First-principles data

ωB97X-D3(BJ) predicts that gaseous SbBr2(NH2)⁺ (doublet, cation of: amidodibromoantimony) has a centre-to-ligand Sb–Br distance of 2.405 Å, an internuclear separation R(Sb–N) of 1.975 Å, an angle Br-Sb-Br of 109 degrees and a Br-Sb-N bond angle of 103 degrees.